{"compound": "ZrMo2 Laves phase", "system": "(100) face", "method": "r²SCAN", "workfunction [eV]": 3.8}